[r²SCAN+rVV10] densified amorphous SiO2, one HCl molecule, at one cell's bottleneck, in a ring of 9 Si and 9 O atoms, centred 1.99 Å from the nearest atom of the undisturbed glass, closest contact H to O 1.51 Å (remark: the glass is a bond-switching model; for the intact gas, which may also react with the glass; the top is approximate, as no saddle converged): distance covered in the barrier-crossing hop = 8.2 Å, largest net atomic displacement in the glass network on barrier crossing = 0.7 Å, energy barrier for that single jump from its higher-energy side at coarser settings = 0.81 eV, single-jump E_a from the more stable side (coarser settings) = 2.18 eV